Computed values

| crystal | symmetry | case | theory | electron affinity [eV] |
|---|---|---|---|---|
| (10-11) Cd1 Na4 P2 surface | R-3m | top layer Na, then Na and P, from the bulk band edges | HSE06 | 1.65 |
| CuRuF6 | P-1 | (010) surface, ending in F over 2 F, from the bulk band edges | r²SCAN | 7.06 |
| (101) Cs2 P1 Se5 surface | P-1 | top layer Cs, then 3 Se, from the bulk band edges | HSE06 | 2.33 |
| (010) Ge1 O1 surface | Pca21 | top layer Ge, then O, from the bulk band edges | r²SCAN+rVV10 | 2.97 |